{"formula": "reaction Ru(dmbd)(CO)3* + O* → Ru(dmbd)(CO)2* + CO2* on Ru(10-11)", "case": "dmbd: 2,3-dimethylbutadiene", "xc": "rev-vdW-DF2", "remark": "this method missed its lab check; only an estimate, as no saddle converged", "Ea relative to separately adsorbed reactants [eV]": 1.64}
{"formula": "hydrogen abstraction from N2H4* by acac*, yielding NH2NH* and Hacac*, on Mo(111)", "case": "Hacac: acetylacetone (enol), acac: acetylacetonate", "xc": "optB88-vdW//rev-vdW-DF2", "remark": "the same calculation in rev-vdW-DF2 missed its lab check", "Ea relative to separately adsorbed reactants [eV]": 0.59}
{"formula": "CH2C(O)CHCHCHC* + O* → CH2C(O)CCHCHC* + OH* step on the (211) surface of Rh", "xc": "r2SCAN+rVV10//rev-vdW-DF2", "remark": "the same calculation in rev-vdW-DF2 missed its lab check; the slab's lower magnetic state isn't used", "Ea relative to separately adsorbed reactants [eV]": 1.14}